Simulation summary

VZrTi2Ge2 (#115), biaxial ε_∥ = -1.5%, (001) plane
functional: LDA
volume: 15.5 Å³/atom

ordered Mg0.5Hg0.25Zn0.25Te0.5Se0.5 (#25)
functional: r2SCAN+D3(BJ)
calculated band-gap energy: 1.35 eV

B5N3PAs (#44), biaxial ε_∥ = +1.5%, (100) plane
functional: HSE06
calculated minimum direct band gap: 1.327 eV

GaPSSe3 (#1)
functional: LDA
formation energy: -0.30 eV per atom

Au3AgY2Mg2 (#107)
functional: vdW-DF
near-Fermi-level density of states (DOS, window half-width ≈ 0.2 eV): 0.533 states/eV per atom

CuNiRhZr (#47), [001] axis strained uniaxially by +1.5%
functional: PET-OMAD-S (machine-learned potential)
remark: without LO-TO splitting
highest Γ-point phonon frequency: 230 cm⁻¹

ZnHg2Te3 (#44)
functional: PBEsol
K_0: 44 GPa

Au3Si (P63/mmc)
functional: r²SCAN
formation energy: 0.22 eV per atom

PtPdW (#63)
functional: HSEsol
volume: 14.5 Å³/atom

wurtzite Si0.5Ge0.5 (#186), +3.6% [11-20]/[0001] shear strain
functional: PET-OMat-S (machine-learned potential)
softest optical mode frequency at q = 0 (negative if unstable): 72.72 cm⁻¹

Sr2GeAl7 (#115)
functional: SevenNet-0 (machine-learned potential)
softest optical mode frequency at q = 0 (negative if unstable): 26.52 cm⁻¹

CoRuSc2 (#225)
functional: r²SCAN
electrical resistivity at 300 K: 5.1 μΩ-cm

WO3 (Pm-3m), +3.6% biaxial strain in the (111) plane
functional: r²SCAN
E_strain: 34.68 meV per atom
half-trace of the in-plane stress tensor (compression negative): 11.18 GPa

ordered SnS1.25Se0.75 (#156)
functional: LDA
formation energy: -0.45 eV per atom

ZnPd2Au (#123)
functional: PBEsol
remark: without LO-TO splitting
highest Γ-point phonon frequency: 208 cm⁻¹

PbSn8Ge (#83)
functional: WC
remark: doubtful: the cell and its end members may not have kept one structure
enthalpy of mixing ΔH_mix from the I4/m end members Sn4Pb and Sn4Ge: 2.995 meV per atom